Q: What does SCAN give for a neutral missing Se atom in ordered W<sub>0.75</sub>Mo<sub>0.25</sub>S<sub>1.75</sub>Se<sub>0.25</sub> [P3m1, trigonal] (48-atom supercell, elemental reference states) (remark: doubtful: it includes the strain energy of another functional's geometry)?
A: The defect formation energy is 2.38 eV.

Task: estimate the GGA-PBEsol result for a neutral missing O atom (next to 2 Mg and 2 Zn) in ordered Mg<sub>0.5</sub>Zn<sub>0.5</sub>O [C2, monoclinic] (36-atom supercell, elemental reference states).
Answer: defect formation energy 4.86 eV

Q: What does GGA-PBEsol give for a neutral missing Ga atom (site 1 of 3) in ordered Ga<sub>0.5</sub>Al<sub>0.5</sub>Sb [Pm, monoclinic] (24-atom supercell, elemental reference states) (remark: doubtful)?
A: The defect formation energy is 2.11 eV.

Q: What does GGA-PBEsol give for a neutral missing Sb atom in GaBAsSb [R3m, rhombohedral] (28-atom supercell, elemental reference states)?
A: The defect formation energy is 3.95 eV.

Task: estimate the GGA-PBEsol result for a neutral interstitial H atom in α-zinc phosphide (phosphorus-rich, 40 atoms/cell) (remark: doubtful: it includes the strain energy of another functional's geometry).
Answer: defect formation energy 0.96 eV

Q: What does MACE-MPA-0 (machine-learned potential) give for a neutral Zr-on-Hg antisite defect in Cr3Si-type Zr<sub>3</sub>Hg (mercury-rich, 32 atoms/cell)?
A: The defect formation energy is 1.41 eV.

Q: What does rSCAN give for a neutral Zn-on-As antisite defect (next to 1 Cd and 6 Mg) in ordered Mg<sub>2</sub>Cd<sub>0.5</sub>Zn<sub>0.5</sub>As<sub>2</sub> [P1, triclinic] (30-atom supercell, elemental reference states) (remark: doubtful: it includes the strain energy of another functional's geometry)?
A: The defect formation energy is 3.37 eV.

Task: estimate the SevenNet-l3i5 (machine-learned potential) result for a neutral missing Ge atom (next to 2 Ge and 2 Si) in SnSi<sub>2</sub>Ge<sub>3</sub> [Imm2, orthorhombic] (30-atom supercell, elemental reference states).
Answer: defect formation energy 2.22 eV

Q: What does GGA-PBEsol give for a neutral Al-on-P antisite defect (next to 1 Al and 3 Ga) in ordered Ga<sub>0.5</sub>Al<sub>0.5</sub>P [R3m, rhombohedral] (28-atom supercell, elemental reference states)?
A: The defect formation energy is 3.54 eV.

Task: estimate the revTPSS result for a neutral Al-on-P antisite defect (site 1 of 3) in ordered AlP<sub>0.75</sub>As<sub>0.25</sub> [Pm, monoclinic] (32-atom supercell, elemental reference states) (remark: doubtful: it includes the strain energy of another functional's geometry).
Answer: defect formation energy 4.58 eV

Q: What does LAK give for a neutral Ta interstitial in LaLuTa<sub>2</sub>O<sub>8</sub> [C2, monoclinic] (24-atom supercell, elemental reference states) (remark: doubtful: it includes the strain energy of another functional's geometry)?
A: The defect formation energy is 6.56 eV.

Task: estimate the r²SCAN+rVV10 result for a neutral Mo interstitial in Mo<sub>2</sub>SBr<sub>2</sub> [Cmcm, orthorhombic] (30-atom supercell, elemental reference states).
Answer: defect formation energy 3.55 eV